DFT results

[RPBE] Cu in Fm-3m, ordered alloy with As on 1 of 16 Cu sites, neutral Cu15As cell of symmetry Im-3m: average lattice parameter a referred to the host unit cell = 3.703 angstrom